Al1 Ti2 W1 (space group #225) | r2SCAN meta-GGA | interband ε2 (3 eV) 16 | interband ε2 (5 eV) 10
Rh5 Zr3 (space group #65) | r2SCAN meta-GGA | interband ε2 (0.5 eV) 65 | interband ε2 (0.75 eV) 44 | interband ε2 (1 eV) 40 | interband ε2 (1.25 eV) 33 | interband ε2 (1.5 eV) 29 | interband ε2 (2 eV) 23